Calculated properties

| formula | system | theory | DOS within ~0.2 eV of E_F [states/eV per atom] | average v_F [10⁵ m/s] | ΔE vs. the undeformed cell [meV atom⁻¹] | shearing stress [GPa] |
|---|---|---|---|---|---|---|
| B2 ruthenium monoaluminide | +1.5% shear, axes [001] and [110] | r²SCAN | 0.760 | 5.798 | 1.255 | 2.034 |